Computed values

At the HSE06 ΔSCF on r2SCAN+rVV10 geometries level, a C atom (bonded to 2 C and N) of intact adsorbed aniline on bare Si(111), with adatoms and rest atoms (2×2) (adsorbed at an areal density of 0.65/nm²) (remark: not checked against measurements; the real surface's full reconstruction is left out) shows a core-level C 1s binding-energy shift (relative to C bonded to N and 2 C in gaseous aniline) of -1.28 eV.

At the HSE06 ΔSCF on r2SCAN+rVV10 geometries level, a C atom (bonded to 3 H and C; one of 3 alike) of intact adsorbed tBuCOOH on dehydrated amorphous SiO$_{2}$ surface exposing strained silicon atoms and bearing 1.4 free OH groups per square nanometer (adsorbed at an areal density of 0.69/nm²) (remark: not checked against measurements; one small patch, and a learned potential made the glass; the surface is metastable, as it has a lower form; at best metastable, as a reacted form is lower) shows a core-level C 1s binding-energy shift (relative to C bonded to 3 H and C in gaseous tBuCOOH, a mean over 3 such atoms) of 0.62 eV.

At the PBEsol ΔSCF on r2SCAN+rVV10 geometries level, a C atom (in C3H9Si; bonded to 3 H and Si; one of 3 alike) of reacted SiMe3(NHSiMe3) (split into C3H9Si (on O) and C3H10NSi (on Hf)) on clean monoclinic HfO$_{2}$($\bar{1}$11) slab (adsorbed at an areal density of 0.76/nm²) (remark: not checked against measurements; other products may be lower) shows a core-level C 1s binding-energy shift (relative to C bonded to 3 H and Si in gaseous SiMe3(NHSiMe3)) of -0.11 eV.

At the PBEsol ΔSCF on r2SCAN+rVV10 geometries level, a C atom (bonded to 2 H, C and Al; one of 3 alike) of intact adsorbed Al(iBu)3 on hydroxylated α-Al2O3(0001), with 15.3 bridging OH per nm² (coverage 0.73 per nm²) (remark: not checked against measurements) shows a core-level C 1s binding-energy shift (relative to C bonded to 2 H, C and Al in gaseous Al(iBu)3) of -1.62 eV.

According to r2SCAN ΔSCF on r2SCAN+rVV10 geometries, a C atom (bonded to 3 F and C; C-F 1.34 to 1.37 Å, C-C 1.49 Å) of intact adsorbed hexafluoroacetylacetone (enol) on TiN(111) with a complete NH monolayer at the would-be N positions (adsorbed at an areal density of 1.08/nm²) (remark: not checked against measurements; an idealized termination; a bond of the surface opens) has a core-level C 1s binding-energy shift (relative to C bonded to 3 F and C in gaseous Hhfac, 1.32, 1.34, 1.35 and 1.54 Å from its heavy neighbours, after adding the adsorbate-free surface's work function) of -3.83 eV, an initial-state part of the C 1s shift (relative to C bonded to 3 F and C in gaseous Hhfac, 1.32, 1.34, 1.35 and 1.54 Å from its heavy neighbours, after adding the adsorbate-free surface's work function) of -2.05 eV and a final-state (screening) part of the C 1s shift (relative to C bonded to 3 F and C in gaseous Hhfac, 1.32, 1.34, 1.35 and 1.54 Å from its heavy neighbours, after adding the adsorbate-free surface's work function) of -1.78 eV.

According to PBEsol ΔSCF on r2SCAN+rVV10 geometries, a C atom (bonded to 3 H and Si; one of 2 alike) of intact adsorbed SiMe2(NMe2)2 on fluorinated ZnO(10$\bar{1}$0) surface of wurtzite, 11.9 F per nm² (adsorbed at an areal density of 0.75/nm²) (remark: not checked against measurements; the surface is metastable, as it has a lower form; a bond of the surface opens) has a core-level C 1s binding-energy shift (relative to C bonded to 3 H and Si in gaseous SiMe2(NMe2)2) of 1.29 eV.

At the PBEsol ΔSCF on r2SCAN+rVV10 geometries level, a C atom (in C2H5; bonded to 2 H and C, and to Si of the surface) of reacted AlEt3 (split into C4H10AlF (with F from the slab, on F) and C2H5 (on Si)) on (0001)-oriented β-Si$_{3}$N$_{4}$ with 6.0 F per nm² and 6.0 NH per nm² (adsorbed at an areal density of 0.67/nm²) (remark: not checked against measurements; other products may be lower) shows a core-level C 1s binding-energy shift (relative to C bonded to 2 H, C and Al in gaseous AlEt3) of -0.06 eV.

According to PBEsol ΔSCF on r2SCAN+rVV10 geometries, a C atom (bonded to 3 H and C; one of 4 alike) of intact adsorbed SiH2(NEt2)2 on ZrO$_{2}$($\bar{1}$11) (monoclinic, hydroxylated, bridging OH at 4.5 nm⁻²) (adsorbed at an areal density of 0.75/nm²) (remark: not checked against measurements; a bond of the surface opens) has a core-level C 1s binding-energy shift (relative to C bonded to 3 H and C in gaseous SiH2(NEt2)2) of -0.64 eV.

At the RPBE ΔSCF on r2SCAN+rVV10 geometries level, a C atom (bonded to 3 H and Hf, and to 3 Ru of the surface) of intact adsorbed Hf(MeCp)2Me(OMe) on Ru(0001) (clean surface) (adsorbed at an areal density of 0.63/nm²) (remark: not checked against measurements; partly dissociated, with a bond stretched by over 18%; at best metastable, as a reacted form is lower) shows a core-level C 1s binding-energy shift (relative to C bonded to 3 H and Hf in gaseous Hf(MeCp)2Me(OMe), after adding the adsorbate-free surface's work function) of 1.44 eV.